DFT results

Compound & Symmetry & Case & Theory & Remark & Result \\
\hline
CrMn$_{2}$Al & P4/mmm, #123 & - & r2SCAN & doubtful & D(E) averaged from about 0.4 eV below to about 0.4 eV above E$_{F}$ 0.652 states/eV per atom; near-E$_{F}$ spin polarization -32.74 %; maximum site-projected spin moment 3.714 μB \\
Ti7WC6N2 & Pm & Mo substituting for Ti (site 1 of 7), 1 in 14 & HSE06 & - & D(E) averaged from about 0.4 eV below to about 0.4 eV above E$_{F}$ 0.261 states/eV per atom \\
Cu$_{2}$GeSe$_{3}$ & Cm, #8 & - & PBEsol & - & D(E) averaged from about 0.4 eV below to about 0.4 eV above E$_{F}$ 0.199 states/eV per atom \\
NbSn$_{4}$S$_{6}$Se$_{4}$ & P3m1, #156 & Bi$_\text{Se}$ defect (site 3 of 4), 1 out of 12 & rVV10 & doubtful: the cells may differ in a second way, such as a distortion that only some of them made, so their differences needn't come from the stated change & D(E) averaged from about 0.4 eV below to about 0.4 eV above E$_{F}$ 0.253 states/eV per atom \\
CuPt2NiAl4 & Pmmm & - & PBEsol & - & D(E) averaged from about 0.4 eV below to about 0.4 eV above E$_{F}$ 0.301 states/eV per atom; Γ-point frequency of the computational cell's topmost phonon branch 367.0 cm⁻¹; energy relative to the composition-weighted average of Pt$_{3}$NiAl$_{4}$ and Cu$_{3}$NiAl$_{4}$ in their P4/mmm forms -16.75 meV/atom \\
TaMo3Ir8Co4 & Cm & - & HSE06 & - & D(E) averaged from about 0.4 eV below to about 0.4 eV above E$_{F}$ 0.531 states/eV per atom; energy relative to the composition-weighted average of TaIr$_{2}$Co and MoIr$_{2}$Co in their Ama2 forms -2.779 meV/atom \\
Rh$_{3}$Co$_{4}$ & I4/mmm, #139 & - & PBEsol & - & D(E) averaged from about 0.4 eV below to about 0.4 eV above E$_{F}$ 1.392 states/eV per atom; near-E$_{F}$ spin polarization -16.25 %; maximum site-projected spin moment 1.731 μB \\
TiTaNbC$_{3}$ & P3m1, #156 & V$_\text{Ta}$ (q = 0) defect (site 1 of 2), 48-atom simulation cell & PBEsol & - & D(E) averaged from about 0.4 eV below to about 0.4 eV above E$_{F}$ 0.298 states/eV per atom \\